Calculated properties

[r2SCAN meta-GGA] ordered Ba1.5Sr1.5Au2 [Amm2]: Ba 5d projected DOS at the Fermi level (states/eV per Ba atom) = 0.85, Sr 4d projected DOS at the Fermi level (states/eV per Sr atom) = 0.69, Au 5d projected DOS at the Fermi level (states/eV per Au atom) = 0.037
[r2SCAN shifted to the HSE06 gap] YbTaF7 [P21/m]: zero-frequency electronic refractive index = 2.23, ε_inf = 4.95, refractive index at 589 nm = 0.00, double refraction at long wavelengths = 0.149, birefringence Δn at 589 nm = 0.000, optical absorption edge at 1 μm⁻¹ (direct transitions only) = 1.55 eV